Simulation summary

O vacancy with added F near the interface of amorphous Al2O3 on monolayer WSe2, 1.7 Å into the a-Al2O3 from interface 1
functional: TASK
remark: one site in one model; shallow levels aren't counted
charge state stable throughout the bandgap of single-layer WSe2: 1 e

O vacancy near the interface of amorphous HfO2 on one-layer WSe2, distance to interface 1 = 2.0 Å, in a-HfO2, Hf coordination number 3
functional: r2SCAN+rVV10
remark: one site in one model; shallow levels aren't counted; the defect moves or rebonds away from this site; includes a wider rearrangement of the stack; a lower structure may be missing
charge state stable throughout the bandgap of single-layer WSe2: 2 e